{"formula": "gas-phase reaction Zr(NMe2)3(StBu) → Zr(NMe2)3 + StBu", "xc": "PBE0-D3(BJ)", "Zr-L bond length in the reactant (L = leaving ligand, bound through S) [Å]": 2.495, "total WMBO to the leaving ligand": 0.86, "relaxed force constant of the bond that breaks [N/m]": 150, "atoms-in-molecules (AIM) charge on the leaving ligand in the reactant [e]": -0.64, "electronic dissociation energy to unrelaxed fragments [kJ/mol]": 398}